First-principles data

Q: What does transition-state theory on HSE06-D3(BJ)//r2SCAN+rVV10 give for the reaction O-[C3H9Si]* + Ru(acac)3 → O-Ru(acac)2* + [C3H9Si]acac (Ru(acac)3 = tris(acetylacetonato)ruthenium) at a full inhibitor layer of (dimethylamino)trimethylsilane (bound by SiMe3(NMe2) + H* → SiC3H9* + C2H7N; 0.7 per nm²) on methylated a-SiO$_2$ slab modeling SiOCH, bearing 2.8 Si-CH$_3$ groups and 1.4 OH groups per nm² (lateral cell area 1.45 nm², under 10 Pa of gas) (remark: not checked against measurements; a higher saddle may lie on the way; crowded by its periodic images; from a constrained structure, not a true saddle; one patch of a glass that a learned potential made; the slab may have a lower form; with estimated vibrations)?
A: The base-10 logarithm of the per-site net rate in s⁻¹ at 150 °C, assuming no competing reactions is -27.6, the base-10 logarithm of the per-site net rate in s⁻¹ at 250 °C, assuming no competing reactions is -23.3 and the base-10 logarithm of the per-site net rate in s⁻¹ at 350 °C, assuming no competing reactions is -20.4.

Q: What does transition-state theory on ωB97M-V//r2SCAN+rVV10 give for the reaction N-H* + Ru(tmm)(CO)3 → N-Ru(CO)3(tmm·H)* (Ru(tmm)(CO)3 = tricarbonyl(trimethylenemethane)ruthenium) at a full inhibitor layer of HCOOH (bound by HCOOH + NH2* → CHO2* + NH3; 4.3 per nm²) on amorphous Si3N4 with 4.3 NH2 and 4.3 NH per nm² (1.16 nm² cell, gas at 10 Pa) (remark: not checked against measurements; from a constrained structure, not a true saddle; its edge-sharing tetrahedra may be unusually reactive; one patch of a glass that a learned potential made; the product can fall back, so it assumes a further step that takes 1 s; the slab has a lower form; the true top may be higher; with estimated vibrations)?
A: The base-10 logarithm of the per-site net rate in s⁻¹ at 150 °C, assuming no competing reactions is -12.1, the base-10 logarithm of the per-site net rate in s⁻¹ at 250 °C, assuming no competing reactions is -11.1 and the base-10 logarithm of the per-site net rate in s⁻¹ at 350 °C, assuming no competing reactions is -11.4.